DFT results

B occupying Si sites at the coincidence-lattice interface of tetragonal WSi2(110) against Ti-terminated TiN(111), one solute atom per 0.71 nm², matched at 4:9 surface cells, rotated by 0.2°, TiN strained by 1.2% and 0.4%
functional: DFT-r2SCAN
remark: not checked against measurements; an idealized interface, with no sites tried inside the TiN; the conductor would break within itself first
solute energy on the TiN fracture surface minus that on a substitutional site in bulk WSi2: 0.58 eV